formula	space group	theory	calculated band gap [eV]
Al2 Cu1 Sc1	No. 123	HISS	0.0